First-principles data

Q: What does r2SCAN give for SnCu₂TeS₂ (space group Cmc2₁)?
A: The magnetic moment is 0.00 μB per atom.

Task: estimate the r²SCAN+rVV10 result for a (321) slab of Cu₃Y₃Sb₄ (space group I-43d) (remark: may be polar).
Answer: surface energy 1.33 J/m²

Q: What does HSE06 give for HfBa₄Sb₄ (space group P-43n)?
A: The theoretical band gap is 1.52 eV.

Task: estimate the r²SCAN+rVV10 result for Nb₂InS₄ (space group Imm2).
Answer: volume 21.7 Å³ per atom

Q: What does r²SCAN+rVV10 give for Ga₂MgSiN₄ (space group I-42m)?
A: The volume is 10.9 Å³ per atom.

Task: estimate the r2SCAN result for a (111) slab of Ir₅CoSc₂B₂ (space group P4/mbm) (non-spin-polarized).
Answer: surface energy 2.40 J/m²

Q: What does r2SCAN give for ZrCuGa (space group P63/mmc)?
A: The density is 7.54 g/cm³, the energy above competing phases is 24 meV/atom, the cohesive energy is 4.62 eV/atom and the states at Fermi level is 0.75 per eV per atom.

Task: estimate the PBEsol result for Y₃C₂ (space group Fddd).
Answer: volume 19.7 Å³ per atom